Crystal, System, Functional, Remark, Bond length averaged over the stretching bonds [Å]
amorphous SiO₂ surface model (OH coverage = 4.1 nm⁻²), "band of the Si-O stretch of OH bonded to Si (mixed with the motion of the slab's own bonds; Si-O stretch of O bonded to Mo and Si; the higher in wavenumber of 2 such; 4 modes per cell) at the reacting site after the step O-H* + O-MoOCl3* → (O)2MoOCl2* + HCl (earlier: MoOCl4 binds at O-H and loses Cl as HCl), 1.5 nm² cell", rev-vdW-DF2, "one small patch, and a learned potential made the glass; the product may have lower forms", 1.624